tetragonal Zr8CN7 (space group P4/mmm), neutral O at an interstitial site, 32-atom cell by BEEF-vdW → near-Fermi-level density of states (DOS, window half-width ≈ 0.4 eV) 0.278 states/eV per atom